Simulation summary

compound & case & functional & remark & E$_{vac}$ − E$_{VBM}$ [eV] \\
\hline
Sn$_3$CdO$_4$ & two-dimensional crystal & HSE06@PBE & doubtful & 5.84 \\
Pt2SSe3 & sheet, +4.8% biaxial strain in its plane & PBE & doubtful & 5.87 \\